1. Si-terminated fluorite CoSi2(111) / 7 atomic planes of N-terminated rock-salt TaN(111) / Si-terminated fluorite CoSi2(111) junction, stacking sequence from the bottom, 9:13:9 surface-cell match, coherency strain at most 0.4%, relative azimuthal rotation of close-packed rows between neighbours 14° then 14°, untwinned leads of identical orientation: PBEsol (remark: the same calculation in r2SCAN missed its lab check; an idealized interface; a layer is distorted or partly rebuilt; this functional has a lower form; counted to the lower form of the bare face) adhesion work of the lower CoSi2–TaN interface 0.87 J/m^2, work of adhesion of the top CoSi2 on TaN 0.74 J/m^2